Calculations on BaLaScHfO6 [R3] with DFT-PBEsol (remark: doubtful: the cell and its end members may not have kept one structure) yield an energy of mixing from BaLa2HfO6 and BaSc2HfO6 in the R3 structure of -10.45 meV/atom.

With DFT (r2SCAN), we obtain for BeTlAlSe4 [I-4] (remark: without LO-TO splitting) a top optical phonon of 472 cm⁻¹.

Calculations on VMo2N3 [R32] with hybrid DFT (HSE06) (remark: doubtful: it includes the strain energy of another functional's geometry) yield an energy of formation of -0.7 eV per atom.

With hybrid DFT (HSE06), we obtain for BaZnPH [P3m1] a mean electron mass of 0.23 electron masses.

Calculations on YCuOSe [P4/nmm] (at 5 GPa) with DFT (r2SCAN) yield a change in volume of -4.927 %.

Calculations on Ga4Al2BP7 [R3m] with DFT-PBEsol yield a volume of 19 Å³ per atom.

Calculations on Ti6InGe [P-6m2] with hybrid DFT (HSE06) yield a lowest optical phonon at the zone centre (negative if imaginary) of 122.1 cm⁻¹.

Calculations on HfNAt [Pmmn] with vdW-DF2 yield a volume of 27 Å³ per atom.